First-principles data

- Pt4Au2Ag3 [C2/m, no. 12]: EAM (force field) V/N 15.6 A^3/atom
- Al6NP4As [P3m1, no. 156], at a pressure of 2 GPa: DFT (PBEsol) 50th-percentile optical transition energy 4.765 eV
- GaAl4P2As3 [I-4m2, no. 119]: WC theoretical lowest direct band-gap energy E_dir 1.437 eV
- Pt2Ni2AgRu3 [P1, no. 1]: hybrid DFT (HSE06) (remark: doubtful: it includes the strain energy of another functional's geometry) energy per atom referenced to the I4mm atomic arrangement -59.72 meV/atom